Calculated properties

formula & case & theory & remark & 0 K dissociation energy [eV] \\
\hline
gas-phase dissociation WOCl4(py)⁻ → WOCl4⁻ + pyridine & py: pyridine & ωB97M-V//ωB97X-D3(BJ) & not checked against measurements; far from the other functionals & 0.62 \\
the gas-phase dissociation InH(NMe3)⁻ (in loosely held pieces) → In(NMe3)⁻ (as loosely held pieces) + H & - & ωB97M-V//ωB97X-D3(BJ) & not checked against measurements; the ion is at best metastable; a dipole-bound anion wouldn't show in this basis & 2.52 \\
the gas-phase dissociation Ni(OH)(hfac)⁺ → Ni(hfac) + OH⁺ & hfac: hexafluoroacetylacetonato & ωB97M-V//ωB97X-D3(BJ) & not checked against measurements; a ground state's spin is unsure; spin-contaminated & 6.61 \\
gas-phase dissociation Sn(dmae)2⁻ (rearranged) → Sn(dmae) + dmae⁻ & dmae: 2-dimethylaminoethoxo & ωB97M-V//ωB97X-D3(BJ) & not checked against measurements; the ion is at best metastable & 1.98 \\
gas-phase dissociation ZrF(NMe2)⁺ → ZrF + NMe2⁺ (rearranged) & - & ωB97M-V//ωB97X-D3(BJ) & not checked against measurements; a ground state's spin is unsure & 3.42 \\
gas-phase dissociation Ni(allyl)(hfac)⁻ → Ni(allyl) + hfac⁻ & hfac: hexafluoroacetylacetonato & ωB97M-V//ωB97X-D3(BJ) & not checked against measurements & 2.20 \\
gas-phase dissociation AlCl2(iPr-amd)⁺ → AlCl2 + iPr-amd⁺ (rearranged) & iPr-amd: N,N'-diisopropylacetamidinato & ωB97M-V//ωB97X-D3(BJ) & not checked against measurements & 2.96 \\
gas-phase dissociation MgCl(NEtMe)⁻ → MgCl + NEtMe⁻ & - & ωB97M-V//ωB97X-D3(BJ) & not checked against measurements & 2.94 \\
gas-phase dissociation Sc(NEtMe)2(OH)⁺ (rearranged) → Sc(NEtMe)2 + OH⁺ & - & ωB97M-V//ωB97X-D3(BJ) & not checked against measurements & 11.74 \\
gas-phase dissociation Pd(OH)(hfac)⁺ → Pd(OH) + hfac⁺ (rearranged) & hfac: hexafluoroacetylacetonato & ωB97M-V//ωB97X-D3(BJ) & not checked against measurements & 3.51 \\
gas-phase dissociation GaH2(SMe)⁺ → GaH2 + SMe⁺ (rearranged) & - & ωB97M-V//ωB97X-D3(BJ) & not checked against measurements & 2.53 \\
gas-phase dissociation V(vinyl)4⁺ (rearranged) → V(vinyl)3⁺ (rearranged) + C2H3 & - & ωB97M-V//ωB97X-D3(BJ) & not checked against measurements & 4.03 \\